- gas-phase DEA reaction IrO2Br2 + e⁻ → IrOBr2 + O⁻: PBE0-D3(BJ)//ωB97X-D3(BJ) (remark: not checked against measurements) thermochemical threshold energy at 0 K 1.83 eV
- the gas-phase dissociative electron attachment e⁻ + RhCl2(OH) → RhCl(OH)⁻ + Cl: ωB97M-V//ωB97X-D3(BJ) (remark: not checked against measurements; a ground state's spin is unsure) thermochemical threshold energy at 0 K -0.38 eV
- gas-phase dissociative electron attachment e⁻ + MoO2(acac)2 → MoO2(acac)⁻ + acac, acac: acetylacetonato: PBE0-D3(BJ)//ωB97X-D3(BJ) (remark: not checked against measurements; a ground state's spin is unsure) thermochemical threshold energy at 0 K 1.61 eV
- the gas-phase dissociative ionization e⁻ + SiHFClI → SiHFCl + I⁺ + 2 e⁻: ωB97M-V//ωB97X-D3(BJ) (remark: not checked against measurements) thermochemical threshold energy at 0 K 13.56 eV
- gas-phase EI fragmentation pathway TaCl3(OH) + e⁻ → TaCl2(OH) + Cl⁺ + 2e⁻: ωB97M-V//ωB97X-D3(BJ) (remark: not checked against measurements; a ground state's spin is unsure; spin-contaminated) thermochemical threshold energy at 0 K 17.20 eV
- gas-phase dissociative ionization e⁻ + InBr3(OMe2) → InBr3⁺ + Me2O + 2 e⁻: B2GP-PLYP-D3(BJ)//ωB97X-D3(BJ) (remark: not checked against measurements) thermochemical threshold energy at 0 K 11.15 eV
- fragmentation of an isolated SiCl3(NCO) molecule into SiCl3⁻ and NCO upon electron attachment: CCSD(T)//ωB97X-D3(BJ) (remark: not checked against measurements) thermochemical threshold energy at 0 K 2.22 eV
- formation of the SiCl3⁺ fragment ion via e⁻ + Si(SiCl3) → Si + SiCl3⁺ + 2e⁻ in the gas phase: ωB97M-V//ωB97X-D3(BJ) (remark: not checked against measurements) thermochemical threshold energy at 0 K 10.56 eV
- production of OH⁻ plus GaF(OH) by dissociative attachment of a free electron to vapor-phase GaF(OH)2: PBE0-D3(BJ)//ωB97X-D3(BJ) (remark: not checked against measurements) thermochemical threshold energy at 0 K 2.54 eV
- CF3O⁻ formation from gaseous CF3OCHF2 by electron-induced dipolar dissociation with loss of CHF2⁺, parent molecule: difluoromethyl trifluoromethyl ether: PBE0-D3(BJ)//ωB97X-D3(BJ) (remark: not checked against measurements) thermochemical threshold energy at 0 K 8.77 eV
- the gas-phase ion-pair formation e⁻ + GeMe(SiH3) → GeMe⁺ + SiH3⁻ + e⁻: r²SCAN-D4//ωB97X-D3(BJ) (remark: not checked against measurements) thermochemical threshold energy at 0 K 8.12 eV
- gas-phase dissociative ionization e⁻ + AlMe(acac) → Al(acac) + CH3⁺ + 2 e⁻, acac: acetylacetonato: r²SCAN-D4//ωB97X-D3(BJ) (remark: not checked against measurements) thermochemical threshold energy at 0 K 12.19 eV
- gas-phase dissociative ionization e⁻ + MoCl2(NMe2) → MoCl2⁺ + NMe2 + 2 e⁻: PBE0-D3(BJ)//ωB97X-D3(BJ) (remark: not checked against measurements) thermochemical threshold energy at 0 K 11.96 eV
- gas-phase dissociative ionization e⁻ + WO2Me → W(O)Me⁺ + O + 2 e⁻: B2GP-PLYP-D3(BJ)//ωB97X-D3(BJ) (remark: not checked against measurements) thermochemical threshold energy at 0 K 15.02 eV
- the gas-phase dissociative ionization e⁻ + PH(OMe) → P(OMe)⁺ + H + 2 e⁻: CCSD(T)//ωB97X-D3(BJ) (remark: not checked against measurements) thermochemical threshold energy at 0 K 11.03 eV
- gas-phase dissociative ionization e⁻ + BMe2(NH2) → BMe(NH2) + CH3⁺ + 2 e⁻: r²SCAN-D4//ωB97X-D3(BJ) (remark: not checked against measurements) thermochemical threshold energy at 0 K 14.23 eV
- dissociative ionization of gaseous GeH2(OH)2 by electron impact to give GeH2(OH) + OH⁺ + 2 e⁻: ωB97M-V//ωB97X-D3(BJ) (remark: not checked against measurements) thermochemical threshold energy at 0 K 17.39 eV
- the gas-phase dissociative ionization e⁻ + SnMe3(NC4H8) → SnMe2(NC4H8) + CH3⁺ + 2 e⁻, ligand: pyrrolidino: PBE0-D3(BJ)//ωB97X-D3(BJ) (remark: not checked against measurements) thermochemical threshold energy at 0 K 12.71 eV
- gas-phase electron-impact dissociative ionization e + COI2 → CI2⁺ + O + 2e: B2GP-PLYP-D3(BJ)//ωB97X-D3(BJ) (remark: not checked against measurements) thermochemical threshold energy at 0 K 15.35 eV
- gas-phase dissociative ionization e⁻ + AlCpH2 → AlH2⁺ + Cp + 2 e⁻: PBE0-D3(BJ)//ωB97X-D3(BJ) (remark: not checked against measurements) thermochemical threshold energy at 0 K 10.55 eV
- gas-phase dissociative ionization e⁻ + B(SMe)3 → B(SMe)2⁺ + SMe + 2 e⁻: CCSD(T)//ωB97X-D3(BJ) (remark: not checked against measurements) thermochemical threshold energy at 0 K 10.63 eV
- gas-phase dissociative ionization e⁻ + Ge(O)Me → GeMe + O⁺ + 2 e⁻: B2GP-PLYP-D3(BJ)//ωB97X-D3(BJ) (remark: not checked against measurements) thermochemical threshold energy at 0 K 18.28 eV
- gas-phase DEA reaction SnOI2 + e⁻ → SnI2 + O⁻: PBE0-D3(BJ)//ωB97X-D3(BJ) (remark: not checked against measurements) thermochemical threshold energy at 0 K 1.06 eV
- gas-phase DEA reaction SiH3I + e⁻ → SiH2I + H⁻: B2GP-PLYP-D3(BJ)//ωB97X-D3(BJ) (remark: not checked against measurements) thermochemical threshold energy at 0 K 3.20 eV